Computed values

With r²SCAN ΔSCF, we obtain for Si at the As position complexed with an interstitial H atom in cubic BAs (charge 0, atom: B with 1 Si at 2.00 Å and 3 As at 2.06 to 2.08 Å, 2.0 Å from the defect) (remark: such values missed their lab check, which had only other elements; one k-point can split like atoms by about 0.3 eV) a core-level B 1s binding-energy shift (relative to the perfect crystal) of -0.55 eV, an initial-state part of the B 1s shift (relative to the perfect crystal) of -0.61 eV and a final-state (screening) part of the B 1s shift (relative to the perfect crystal) of 0.06 eV.